Compound; Symmetry; System; Theory; Remark; Change in the relaxed work of separation per Rh atom (its segregation energy from the crystal to the new surface, negative if it embrittles) [eV]; Relative change in the relaxed work of separation (from the pure crystal's) [%]
Al; No. 225; cleavage fracture on a (111) plane decorated with Rh_Al substitutional defects, Γ_Rh = 3.63 nm⁻² (1 per 4 primitive 2D cells), cell charge q = 0, cleaved between atomic planes spaced by 2.30 Å; PBEsol on rescaled r2SCAN geometries; the same calculation in r2SCAN missed its lab check; 0.19; 5.5